Computed values

According to PET-OMAD-S (machine-learned potential), the (100) surface of Sr2SnSb2 (P4/mbm) (8.2 Å film) has a surface energy of 0.50 J/m².